Simulation summary

Task: estimate the r²SCAN+rVV10 result for monolayer ZrSe3 on Rh(100) (remark: the sheet didn't stay whole).
Answer: rigid work of separation 2.32 J/m^2, interlayer distance 2.26 Å, WF of the contact 5.19 eV and sheet-induced vacuum level shift -0.279 eV

Task: estimate the r²SCAN+rVV10 result for BiOBr monolayer on a NiAl(110) electrode.
Answer: rigid work of separation 0.265 J/m^2, interlayer distance 3.54 Å, WF of the contact 4.88 eV and sheet-induced vacuum level shift -0.191 eV